{"compound": "unsupported 6-cation-layer HfO₂ (101) slab cleaved from the tetragonal P42/nmc phase", "system": "orientation indexed to a 3.6 × 3.6 × 5.2 Å cell, each surface covered with 2 H₂O, 2 substitutional Al at Hf sites with 1 vacant O site in each 45 Å² lateral cell, dopants in the middle of the slab", "method": "r2SCAN+rVV10", "remark": "not checked against measurements; sensitive to the arrangement of H", "mean doping-induced bond-vector change in cation layer 1 from the face with the higher pre-doping vacuum level [Å]": 0.14, "mean doping-induced bond-vector change in cation layer 2 from the face with the higher pre-doping vacuum level [Å]": 0.36, "mean doping-induced bond-vector change in cation layer 3 from the face with the higher pre-doping vacuum level [Å]": 0.56, "mean doping-induced bond-vector change in cation layer 4 from the face with the higher pre-doping vacuum level [Å]": 0.30, "mean doping-induced bond-vector change in cation layer 5 from the face with the higher pre-doping vacuum level [Å]": 0.14, "mean doping-induced bond-vector change in cation layer 6 from the face with the higher pre-doping vacuum level [Å]": 0.05}
{"compound": "the reaction Ir(C2H4)2Cp(g) + 9/8 NH3(g) → Ir(s) + 7/8 CpH(g) + 7/4 C2H4(g) + 9/8 HCN(g) + 3/2 H2(g)", "method": "r2SCAN+rVV10//rev-vdW-DF2", "remark": "this method missed its lab check, putting depositions too far uphill", "reaction energy (electronic) [eV]": 2.59, "Gibbs reaction energy at 200 °C, all gases at 1 bar each [eV]": -0.10, "Gibbs reaction energy at 300 °C, all gases at 1 bar each [eV]": -0.56, "Gibbs reaction energy at 400 °C, all gases at 1 bar each [eV]": -1.02}
{"compound": "diamond cubic Si", "system": "C on a lattice site next to Cr in an interstitial position, total magnetic moment 5 μB for q = +1 and 4 μB for q = 0, metastable configuration at q = +1", "method": "HSE", "remark": "the pair isn't bound at some charges; such energies were too low in their lab check", "vertical photoionization energy for electron emission from charge state 0 [eV]": 1.14}
{"compound": "isolated slab with 8 metal-atom layers built from bulk ferroelectric Pca21 ZrO₂ in the (011) orientation", "system": "polar c axis, 3 NH substituting for O per face in a 38 Å² surface cell", "method": "r2SCAN+rVV10", "remark": "not checked against measurements", "expansion (+) or contraction (−) of the 7–8 cation layer spacing relative to bulk (numbering starts at the face the polarization points toward) [%]": -13.6}
{"compound": "amorphous GaZnO_x (Ga/Zn = 2/1)", "system": "O atom (neighbours Ga at 1.83 Å (which has 4 O), Ga at 1.84 Å (5 O), Zn at 2.16 Å (6 O)), quenched, defect-free, sample ID 1, 1 eV broadening applied, energy calibrant: measured ZnO peak", "method": "r2SCAN with a full core hole", "remark": "such values missed their lab check; a learned potential made the glass", "O K-edge onset energy (σ = 0.25 Mb) [eV]": 532.55, "center of gravity of the O K-edge absorption from 528 to 548 eV [eV]": 538.94, "O K-edge XAS peak position (1st of 3 peaks) [eV]": 534.5, "position of the 2nd of 3 oxygen K-edge absorption peaks [eV]": 538.9, "hν at O K-edge XAS peak 3 of 3 [eV]": 545.9}
{"compound": "amorphous InGaZnO_x (In/Ga/Zn molar ratio 1/4/1)", "system": "O atom (neighbours Ga at 1.81 Å (which has 4 O), Zn at 1.92 Å (4 O), Zn at 1.97 Å (4 O); 2.63 Å from the defect) at an O vacancy (charge +2; the missing O was bonded to 2 Ga and 2 Zn; nearest metals Ga at 2.0 Å, Zn at 2.4 Å, Ga at 2.8 Å, Zn at 2.9 Å and Zn at 3.3 Å)", "method": "HSE06 on r2SCAN geometries", "remark": "such values missed their lab check; a learned potential made the glass; the sign means little, as η is near 1", "electric quadrupole coupling constant C_Q of the O-17 nucleus [MHz]": -3.05, "EFG asymmetry parameter η": 0.90}
{"compound": "C on N's site with added H near the interface of SiO2 on the polar faces of GaN", "system": "3.9 Å deep in GaN, interface 1, Ga-face (0001) GaN/SiO₂", "method": "r²SCAN", "remark": "one site in one model; this method missed its lab check", "C–H bond length in charge state 0 [Å]": 1.094, "C-H stretch harmonic vibrational frequency in the 0 charge state [cm⁻¹]": 3019, "anharmonic C-H stretch LVM frequency, charge state 0 [cm⁻¹]": 2886, "harmonic C–D stretching frequency, charge state 0 [cm⁻¹]": 2216, "C-D local vibrational mode (LVM) frequency with anharmonic correction, charge state 0 [cm⁻¹]": 2144}
{"compound": "Ba/W co-substituted Pca2₁ ZrO₂ (Ba on 6.25% of cation sites, W on 6.25% of cation sites)", "system": "zero stress, one Zr₂₈Ba₂W₂O₆₄ SQS supercell, best unconstrained minimum-energy path found for switching 32 f.u.", "method": "DFT-LDA", "remark": "not checked against measurements; its saddle is one of uniform reversal", "barrier height for polarization switching [meV per formula unit]": 6.3}
{"compound": "clean AlN(0001)-(2×2) surface with Al adatoms", "system": "reaction NH2N(CH3)2(g) → NH2* + N(CH3)2* (dissociative adsorption; NH2 goes to the Al rest atom and N(CH3)2 to the Al adatom) at an adatom and the nearest rest atom (bare Al and bare Al), lateral cell size 1.00 nm²", "method": "r2SCAN+rVV10", "remark": "this method missed its lab check on barriers", "barrier height ΔE‡ referenced to the adsorbed reactant state [eV]": 0.43, "ΔE‡ relative to separated reactants [eV]": -1.39, "activation barrier for the reverse reaction [eV]": 3.30}
{"compound": "reactant complex of the gas-phase ligand exchange MoOCl3 + Al(N(CH3)2)3 → MoO(N(CH3)2)Cl2 + Al(N(CH3)2)2Cl", "system": "multiplicity: doublet", "method": "ωB97X-D3(BJ)", "total spin population on the atoms of the first reactant": 0.96}
{"compound": "Al in place of Zr paired with a vacancy of O at the 180° domain wall on (010) in polar orthorhombic (Pca21) ZrO2", "system": "with the tetragonal pattern kept and the polar layers in register, charge +1, defect at (0, 0, 0) and (0.25, -0.25, -0.25) of the non-polar parent's cell, 3-fold O site, one defect per 54 Å² of wall, wall moving with oxygen staying in its cation tetrahedron", "method": "LDA on r2SCAN+rVV10 geometries", "remark": "not checked against measurements; the wall slides freely from some places; uncorrected for its images' field, which can attract the wall", "overall energy barrier for the domain wall to pass the defect, easier direction [eV]": 0.394, "highest overall energy barrier for domain-wall motion past the defect in the harder direction [eV]": 0.441}
{"compound": "Ge(100)-(2×1), with one Cl on each dimer atom", "system": "one impact of a neutral 25 eV Ar atom, incident along the normal, on a line that passes 0.90 Å from Cl 2.0 Å above the top and 0.65 Å from Ge at the top, slab at 0 K, depths below the host's highest atom, negative above it", "method": "r2SCAN molecular dynamics", "remark": "one trajectory, not a mean", "projectile depth at 1.2 fs [Å]": -5.60, "projectile depth at 7.1 fs [Å]": -4.95, "projectile depth at 13 fs [Å]": -4.30, "projectile depth at 19.3 fs [Å]": -3.66, "projectile depth at 25.1 fs [Å]": -3.16, "projectile depth at 26.9 fs [Å]": -3.04}
{"compound": "hexagonal La₂O₃", "space_group": "#164", "system": "La-site Si next to the O vacancy, charge 0, spin 1/2, on the O site with 4 La at a mean 2.39 Å, about Cs symmetry, nucleus: La with 6 O at 2.33 to 2.83 Å, 3.87 Å from the atom with the most spin", "method": "PBEsol on HSE06 geometries", "remark": "hardly checked against measurements for such a metal; this charge is never the stable one; the orbital term is left out, and may be large; the isotropic part lacks core polarization", "isotropic HFCC for lanthanum-139 [MHz]": 183, "anisotropic ¹³⁹La hyperfine coupling constant b (A∥ = a + 2b) [MHz]": 7.00}
{"compound": "gaseous SiCl(NH2)", "system": "name: amidochlorosilicon", "method": "G0W0@ωB97X-D3(BJ)//ωB97X-D3(BJ)", "EB of occupied level 7 (numbered from the HOMO, degenerate levels grouped) [eV]": 17.6}
{"compound": "clean (100)-oriented MgO surface", "system": "surface Mg atom (bonded to 5 O; 2.2 Å below the adsorbate-free surface's top heavy atom) beside intact adsorbed TaCl5, coverage 0.71 × 10¹⁴ cm⁻²", "method": "r2SCAN+rVV10", "remark": "a bond of the surface opens", "shortest Mg–O bond length [Å]": 2.02, "maximum bond distance r_max(Mg–O) [Å]": 2.06}
{"compound": "β-Si₃N₄(0001) terminated with 6.0 NH₂ and 6.0 NH groups per nm²", "system": "reaction N-H* + Ga(NMe2)3 → N-Ga(NMe2)2* + HNMe2 (first ligand exchange), lateral cell size 1.50 nm²", "method": "r2SCAN+rVV10", "remark": "this method missed its lab check on barriers", "barrier height ΔE‡ referenced to the adsorbed reactant state [eV]": 0.60, "ΔE‡ relative to separated reactants [eV]": -0.63, "reverse barrier height measured from the adsorbed product state [eV]": 1.04, "effective barrier with desorption included (largest climb from any state to a later one along the reaction path) [eV]": 1.25}
{"compound": "SiO₂/4H-SiC(112̄0) structure after nitridation", "system": "N atom (bonded to 1 H at 1.03 Å and 3 Si at 1.84 to 1.87 Å; bonded to the added H; 1.1 Å into the 4H-SiC from the interface) at interstitial H (charge +1; 1.9 Å into the 4H-SiC from the interface) in a stack", "method": "r2SCAN ΔSCF on HSE06 geometries", "remark": "atoms' shifts narrowly missed their lab check; one small model of the interface", "N 1s CLS vs. the same atom with the defect absent [eV]": 2.39}
{"compound": "Ti vacancy in a stack of amorphous HfO2 and amorphous SiO2 between TiN(001) electrodes with 1.7 more O per nm²", "system": "4.2 Å inside the electrode from interface 1 (with the amorphous HfO2), at a site bonded to 6 N, 8.6×10¹³ per cm²", "method": "r²SCAN", "remark": "one site in one model; only its sign was checked against measurements", "electron barrier shift (positive for an increase in effective work function) [eV]": -0.03}
{"compound": "diamond(100)-(2×1), with one H on each dimer atom, after replacing 15.8 H per nm² by F", "system": "removal of one surface atom as CF(g), A = 1.01 nm² per surface cell", "method": "HSE06//r2SCAN+rVV10", "remark": "not checked against measurements; an upper bound", "energy cost of removal at the easiest site found, with any ligands abstracted from the surface [eV]": 8.81}
{"compound": "gas-phase dissociative electron attachment e⁻ + ScPhCl2 → ScPhCl + Cl⁻", "method": "ωB97M-V//ωB97X-D3(BJ)", "remark": "not checked against measurements", "thermochemical threshold at 0 K [eV]": 1.65}
{"compound": "reaction of SiHCl₂F with HF to form SiCl₂F₂ and H₂ in the gas phase", "method": "PBE0-D3(BJ)//ωB97X-D3(BJ)", "enthalpy change of the reaction at 298 K [kJ mol⁻¹]": -123.0}
{"compound": "the gas-phase protolysis HfCl2F2 + HF → HfClF3 + HCl", "method": "transition-state theory with Eckart tunneling on PW6B95-D3(BJ)//ωB97X-D3(BJ)", "remark": "the same calculation in ωB97M-V missed its lab check on rates; overstated, as the saddle lies below the reactants", "log10(k∞/cm³ molecule⁻¹ s⁻¹) at 100 °C": -12.7, "log10(k∞/cm³ molecule⁻¹ s⁻¹) at 200 °C": -12.7, "log10(k∞/cm³ molecule⁻¹ s⁻¹) at 300 °C": -12.7, "log10(k∞/cm³ molecule⁻¹ s⁻¹) at 400 °C": -12.7}
{"compound": "free-standing rutile (P42/mnm) GeO₂(001) slab with 10 cation layers", "system": "(2×2) cell, 4 H₂O(ads)/78 Å² on each side", "method": "PBEsol on r2SCAN+rVV10 geometries", "remark": "the same calculation in r2SCAN+rVV10 missed its lab check", "E_surf (mean of both faces, relative to the crystal and free H2O at 0 K) [J/m^2]": 0.5, "E_ads per H₂O on the clean slab (negative if exothermic) [eV]": -2.050}
{"compound": "monolayer MoS₂ with an areal density of 8.6 nm⁻² of O substituted on the S sublattice", "system": "recoil ejection of MoO from the surface, MoO (bridging ligands included) given a 18.8 eV kick normal to and out of the surface, 3 Mo-S, 2 Mo-O and 2 O-Mo bonds to the surface, Mo lying 1.63 Å below the top atom, 1.40 nm² lateral cell, 0 K, one MD run", "method": "r2SCAN molecular dynamics", "Ek of MoO normal to the surface (t = 86.98 fs) [eV]": 4.05, "Ek of MoO normal to the surface (t = 107.1 fs) [eV]": 2.92, "Ek of MoO normal to the surface (t = 129.14 fs) [eV]": 2.64, "Ek of MoO normal to the surface (t = 153.56 fs) [eV]": 2.31, "Ek of MoO normal to the surface (t = 179.08 fs) [eV]": 2.14, "Ek of MoO normal to the surface (t = 206.17 fs) [eV]": 1.99}
{"compound": "bare molybdenum (110) substrate", "system": "band of the umbrella of CH3 bonded to three Mo (mixed with the antisymmetric deformation of CH3 bonded to three Mo; one mode per cell) at the reacting site before the step Me* + H* → CH4 (earlier: CH4 dissociates at a bond to H), A_cell = 1.1 nm²", "method": "r2SCAN+rVV10", "remark": "such values missed their lab check in r2SCAN+rVV10", "harmonic wavenumber [cm⁻¹]": 1253, "harmonic freq. (deuterated, H → D) [cm⁻¹]": 929}
{"compound": "SiO₂ on Si₀.₇₅Ge₀.₂₅(001) coherently strained to Si", "system": "Si dangling bond (backed by two Si and one Ge, a model of the Pb1 centre) with added Br near the interface, 1.0 Å deep in Si₀.₇₅Ge₀.₂₅, measured from interface 1", "method": "HSE", "remark": "one site in one model; the site was built around H, so may be tight; a lower structure may be missing; its depth differs with its charge; not checked against measurements", "final-minus-initial energy of the passivation reaction, exchanging atoms with molecular Br₂, at EF = Ev + Eg/2 of Si₀.₇₅Ge₀.₂₅ [eV]": -1.03, "reaction energy of passivation by HBr with 1/2 H₂ released (negative if exothermic), EF at mid-gap of Si₀.₇₅Ge₀.₂₅ [eV]": -0.49}
{"compound": "hydroxylated α-Al₂O₃(0001) surface with 15.3 bridging OH groups per nm²", "system": "band of the rock of CH2 bonded to C and Ru (mixed with the twist of CH2 bonded to C and Ru; rock of CH3 bonded to C; the highest in wavenumber of 3 such; one mode per cell) at the reacting site after the step Ru(dmbd)(CO)3 → Ru(dmbd)(CO)2* + CO (dmbd = 2,3-dimethylbutadiene), A_cell = 1.4 nm²", "method": "GGA-PBEsol", "remark": "such values missed their lab check in r2SCAN+rVV10; the product may have lower forms", "harmonic wavenumber [cm⁻¹]": 1171}
{"compound": "GaN(101̄0) with each surface Ga terminated by one F and each surface N by one H", "system": "etch step *Ga + *NH2 + HF(g) → *Ga-F + NH3(g) (HF turning NH2 into NH3; once the site has reacted with 1 HF), 0.99 nm² slab model", "method": "HSE06-D3(BJ)//r2SCAN+rVV10", "remark": "not checked against measurements; a better way to the gas may need less; includes a rearrangement after desorption", "desorption energy E_des of the volatile product [eV]": 0.71}
{"compound": "zinc-blende CdTe", "system": "Cd-site Cu, net spin moment: 1 μB for charge 0, 0 μB for charge -1", "method": "DD-r2SCAN + one-dimensional multiphonon theory with HSE06 coupling", "remark": "from an extrapolated curve; such values missed their lab check badly, and real capture can be far faster", "hole capture cross section by direct multiphonon emission at 300 K for the defect in charge state -1 [cm²]": 9.1e-16}
{"compound": "Nd-doped m-ZrO₂ (P21/c), 6.25 cat% Nd, with 1.56% compensating O vacancies", "system": "polar-phase (001) in-plane lattice, ε∥ = -2%, this phase in its lowest-energy epitaxial orientation, single quasirandom Zr₃₀Nd₂O₆₃ supercell", "method": "r2SCAN+rVV10", "remark": "not checked against measurements", "smallest pseudocubic lattice constant [Å]": 4.982, "bpc (apc ≤ bpc ≤ cpc) [Å]": 5.189, "longest cell edge in the pseudocubic setting [Å]": 5.369}
{"compound": "the aqueous cleavage of the Si-N bond of SiF2-NH in the ring SiF2NH(SiH2NH)3 (a cluster model of silicon nitride) by water", "system": "3 further explicit waters, in pure water, associative path", "method": "ωB97M-V/SMD//B3LYP-D4", "remark": "this method missed its lab check", "ΔG(INT3, adduct) vs. separated reactants at 25 °C [kJ mol⁻¹]": 3.2, "ΔG_TS4 relative to the sum of the isolated reactants (Si-N scission, T = 25 °C) [kJ mol⁻¹]": 16.7, "ΔGPC relative to isolated reactants (T = 25 °C) [kJ mol⁻¹]": -22.4}
{"compound": "Si–As bond rupture of SiF₃–AsH₂, a Si:As cluster model, by water-solvated HF₂⁻", "system": "3 additional explicit water molecules, 1 M etchant, associative mechanism", "method": "B3LYP-D4/C-PCM", "remark": "this method missed its lab check; rough, as its top isn't a saddle", "rise in G at 25 °C evaluated between the same two points as the ωB97M-V barrier [kJ mol⁻¹]": 33.4}